Calculated properties

PBE gives Cd2Zn3S4Se (11-20) (space group No. 160) (6.0 Å film) an electron affinity (EA) of 3.95 eV. HSE06@PBE predicts that gallium phosphide (1 1 0) (13.6 Å film) has an electron affinity (EA) of 4.10 eV. Measurements on it find an electron affinity of 3.45 eV (single crystal, (110) face, cleaved surface, approximate preliminary value, photoemission). PBE+D3(BJ) predicts that a 2D sheet of ordered GaSe0.5S0.5 (space group No. 164) (1 layer) (remark: doubtful) has an electron affinity (EA) of 3.91 eV. HSE06@PBE gives ordered Ge0.5Sn0.5O2 (1 0 0) (space group No. 65) (6.5 Å film) an electron affinity (EA) of 7.01 eV. PBEsol predicts that the (100) surface of HfZr4O10 (space group I4/m) (8.0 Å film) has an electron affinity (EA) of 3.25 eV. HSEsol predicts that tetragonal silver indium selenide (1 1 0) (4.3 Å film) has an electron affinity (EA) of 3.80 eV. LDA gives the (11-20) surface of Si3CGe2 (space group P3m1) (3.6 Å film) an electron affinity (EA) of 4.49 eV. optB88-vdW gives delafossite silver indium oxide (11-20) (space group No. 166) (6.6 Å film) an electron affinity (EA) of 4.79 eV. HSE06@PBE gives strontium chloride (0 1 0) (space group No. 58) (13.3 Å film) an electron affinity (EA) of 2.14 eV. PBE predicts that the (11-20) surface of Al2NP (space group R3m) (8.7 Å film) has an electron affinity (EA) of 4.25 eV. vdW-DF2 gives a 2D sheet of ordered Hf0.75Zr0.25S3 an electron affinity (EA) of 5.05 eV. HSE06@PBE gives bismuth oxyselenide (1 0 1) (space group No. 139) (11.1 Å film) an electron affinity (EA) of 2.99 eV.